First-principles data

Within DFT-PBEsol, P42/nmc-phase Hf0.5Zr0.5O2 whose cation sites are 6.25% Al and whose O sites are 1.56% vacant, the vacancies compensating the dopant (epitaxially strained to the (111) plane of the polar phase at -2% biaxial strain, in its own lowest-energy orientation, single Hf15Zr15Al2O63 SQS) (remark: the same calculation in r2SCAN+rVV10 missed its lab check; the tetragonal cell is distorted, and is tetragonal only on average) is found to have a ⟨ε^S⟩, static relative permittivity of 30.2, a static permittivity normal to the film at fixed strain, with its fourfold axis at about 55° to the film's normal of 24.0, a lowest principal low-frequency permittivity at constant strain, electronic plus ionic of 19.5, an ε2^S (static, ε1^S ≤ ε2^S ≤ ε3^S, principal values) of 25.7 and a largest eigenvalue of the static dielectric tensor at fixed strain of 45.4. Within DFT-r2SCAN, Cu substituting for Si at the (114)[1-10] symmetric tilt grain boundary in C11b WSi2 (one solute atom per 0.82 nm²) (remark: not checked against measurements) is found to have a Rice-Wang change in work of separation per solute atom, solute at its most stable site on either fracture surface (negative if embrittling) of 0.77 eV, a ΔW_sep (solute at its lowest-energy fracture-surface site) of 0.15 J/m^2 and a FS segregation energy of the solute from a substitutional site in bulk WSi2, minimum-energy site on either fracture surface (negative = bound) of -0.51 eV.